DFT results

Compound & Symmetry & System & Method & Remark & Magnetization M [Bohr magnetons per atom] \\
\hline
intermetallic Co$_4$Pt$_5$Cu & P4/mmm, No. 123 & (001)-plane biaxial strain: +3%, cell clamped out of plane & DFT (LDA) & - & 0.9 \\
iron germanide FeGe$_2$ & I4/mcm, No. 140 & - & HISS & - & 0.7 \\
potassium manganese bromide K$_2$MnBr$_4$ & I4/mmm, No. 139 & - & DFT (r2SCAN) & not the ground state & 0.7 \\
cadmium chromium aluminum oxide Cd$_2$CrAl$_3$O$_8$ & R$\bar{3}$m, No. 166 & under +1.12% shear between [11$\bar{2}$0] and [0001] & DFT (r2SCAN) & - & 0.2 \\
Pt2Ni9Ge & I4/mmm & I4/mmm order with 67% unlike pairs & BEEF-vdW & - & 0.4 \\
Nb$_4$CrCN$_4$ & I4mm, No. 107 & - & DFT (r2SCAN) & - & 0.3 \\
radium chromium sulfide RaCrS$_2$ & P4/nmm, No. 129 & (110)-layered antiferromagnetic order & HSE03 & - & 0.0 \\
chromium platinum arsenide CrPt$_6$As & P4/mmm, No. 123 & - & HLE17 & - & 0.6 \\